{"formula": "ReS3TeW", "sg": "P3m1, trigonal", "xc": "LDA", "density of states within about 0.2 eV of the Fermi level [states/eV per atom]": 0.439}
{"formula": "CuTa2", "sg": "P4/mmm, tetragonal", "xc": "PBE", "density of states within about 0.2 eV of the Fermi level [states/eV per atom]": 0.634, "mean Fermi velocity [10⁵ m/s]": 4.451}
{"formula": "tantalum(IV) carbide (TaC)", "sg": "P63/mmc, hexagonal", "case": "at 3 GPa", "xc": "PBE", "density of states within about 0.2 eV of the Fermi level [states/eV per atom]": 0.408}
{"formula": "Ge7Sn3", "sg": "R3m, rhombohedral", "case": "+2.25% biaxial strain in the (0001) plane", "xc": "LDA", "density of states within about 0.2 eV of the Fermi level [states/eV per atom]": 0.142}
{"formula": "Pd4GeSi", "sg": "P-6m2", "case": "at 4.5 GPa", "xc": "revPBE", "density of states within about 0.2 eV of the Fermi level [states/eV per atom]": 0.490}
{"formula": "Co2MoTi", "sg": "Fm-3m, cubic", "xc": "revPBE", "density of states within about 0.2 eV of the Fermi level [states/eV per atom]": 0.727, "mean Fermi velocity [10⁵ m/s]": 3.168, "spin polarisation near the Fermi level [%]": 43.08, "largest spin moment on one atom [μB]": 1.439}
{"formula": "In5S2Te3", "sg": "I4/mmm, tetragonal", "case": "-4.5% uniaxial strain along [100]", "xc": "PBE+D4", "density of states within about 0.2 eV of the Fermi level [states/eV per atom]": 0.385}
{"formula": "stannous telluride (SnTe)", "sg": "Fm-3m, cubic", "case": "on the lattice of GeTe", "xc": "r2SCAN", "remark": "doubtful", "density of states within about 0.2 eV of the Fermi level [states/eV per atom]": 0.085}